Within r2SCAN+rVV10, monoclinic Hg$_{3}$Te$_{2}$Se [#5] is found to have a density of 8.80 g/cm³, an energy above competing phases of 13 meV/atom and a cohesive energy of 1.84 eV/atom.